Computed values

Be2(BH4)F3 [P21], orbitals: B Be F H / r2SCAN+rVV10 / relative F-s weight at the conduction band edge of the isolated layer 13 % / F p-projected share of the lowest unoccupied states of the isolated monolayer 1 % / relative H-s weight at the conduction band edge of the isolated layer 9 %